DFT results

[r²SCAN] SnTi2Al2Si2O13 in P312, (11-20) surface plane: surface energy = 1.33 J/m2
[r²SCAN] Pt2PdTa in I4/mmm, (001) surface plane: surface energy = 2.18 J/m2
[r²SCAN] HfPo2O6 in Immm, (011) surface plane (remark: perhaps lowered by a distortion): surface energy = 0.71 J/m2
[r²SCAN] niobium monoselenide in R-3m, (01-12) surface plane: surface energy = 0.08 J/m2
[r²SCAN] Ga2V5C3 in R-3m, (01-15) surface plane: surface energy = 2.22 J/m2
[r²SCAN] metaboric acid in C2, (100) surface plane: surface energy = 0.18 J/m2
[PBEsol] Hf2O in P-31m, (11-20) surface plane: surface energy = 2.02 J/m2
[r2SCAN+rVV10] PtSiS3 in C2/m, (401) surface plane: surface energy = 0.18 J/m2
[r²SCAN] YPd2B2C in I4/mmm, (112) surface: surface energy = 1.31 J/m2
[PBEsol] SnPd2Sr in R-3m, (10-17) surface plane: surface energy = 0.88 J/m2
[r²SCAN] Bi2Ni2TiMg in I-42d, (101) surface plane, spin polarisation off (remark: may be polar): surface energy = 1.26 J/m2
[r²SCAN] Sn6ON7 in R3m, (01-12) surface plane: surface energy = 0.92 J/m2